Computed values

triclinic Ca4ZrN4 (P-1), point defect H_N; the study of a defect in HSE06 (with r²SCAN's lattice and size correction); donor ionisation energy EC − ED calculated with HSE06 0.43 eV; min(ET − EV, EC − ET) for the deepest defect level in HSE06 0.65 eV
orthorhombic barium indium oxide, point defect Lu_Ba; a hydrogen-like model (on r²SCAN's band mass) (remark: a hydrogen-like estimate); donor ionisation energy EC − ED calculated with HSE06 0.02 eV; min(ET − EV, EC − ET) for the deepest defect level in HSE06 0.02 eV
monoclinic ordered Ba1.75Sr1.25MoN4 (P21), point defect Ru_Mo; the study of a defect in HSE06 (with r²SCAN's lattice and size correction); donor ionisation energy EC − ED calculated with HSE06 1.44 eV; defect acceptor ionization energy EA − EV calculated with HSE06 2.67 eV; min(ET − EV, EC − ET) for the deepest defect level in HSE06 1.44 eV
R-diniobium pentoxide, point defect S_i; the study of a defect in HSE06 (with r²SCAN's lattice and size correction); donor ionisation energy EC − ED calculated with HSE06 0.96 eV; defect acceptor ionization energy EA − EV calculated with HSE06 2.85 eV; min(ET − EV, EC − ET) for the deepest defect level in HSE06 1.39 eV
monoclinic Cu2HgSnSe3S (Cm), point defect H_i; a hydrogen-like model (on r²SCAN's band mass) (remark: a hydrogen-like estimate); donor ionisation energy EC − ED calculated with HSE06 0.01 eV; min(ET − EV, EC − ET) for the deepest defect level in HSE06 0.01 eV
V2O5 (Pnma), interstitial Li; the study of a defect in HSE06 (with r²SCAN+rVV10's lattice and size correction); donor ionisation energy EC − ED calculated with HSE06 0.83 eV; min(ET − EV, EC − ET) for the deepest defect level in HSE06 0.83 eV
triclinic Ca5Ge3O11 (P-1), point defect Rb_Ca; the study of a defect in HSE06 (with r²SCAN's lattice and size correction); donor ionisation energy EC − ED calculated with HSE06 4.16 eV; defect acceptor ionization energy EA − EV calculated with HSE06 1.07 eV; min(ET − EV, EC − ET) for the deepest defect level in HSE06 1.07 eV
ilmenite-type LiNbO3 (R-3), Zr on Nb's site; the study of a defect in HSE06 (with r²SCAN's lattice and size correction); donor ionisation energy EC − ED calculated with HSE06 4.25 eV; defect acceptor ionization energy EA − EV calculated with HSE06 1.36 eV; min(ET − EV, EC − ET) for the deepest defect level in HSE06 1.36 eV
orthorhombic lead monosulfide (PbS) (Cmcm), point defect Se_i; the study of a defect in HSE06 (with r²SCAN+rVV10's lattice and size correction); donor ionisation energy EC − ED calculated with HSE06 1.35 eV; defect acceptor ionization energy EA − EV calculated with HSE06 1.55 eV; min(ET − EV, EC − ET) for the deepest defect level in HSE06 0.30 eV
Bi2O2Se (I4/mmm), Ge on Bi's site; the study of a defect in HSE06 (with r²SCAN's lattice and size correction); donor ionisation energy EC − ED calculated with HSE06 0.29 eV; defect acceptor ionization energy EA − EV calculated with HSE06 0.80 eV; min(ET − EV, EC − ET) for the deepest defect level in HSE06 0.29 eV
Bi3ScS6 (R-3), W on Sc's site; the study of a defect in HSE06 (in r²SCAN+rVV10's lattice); donor ionisation energy EC − ED calculated with HSE06 1.02 eV; min(ET − EV, EC − ET) for the deepest defect level in HSE06 1.02 eV
chalcopyrite magnesium silicon arsenide (I-42d), point defect Sb_Si; the study of a defect in HSE06 (with r²SCAN's lattice and size correction); donor ionisation energy EC − ED calculated with HSE06 0.23 eV; min(ET − EV, EC − ET) for the deepest defect level in HSE06 0.23 eV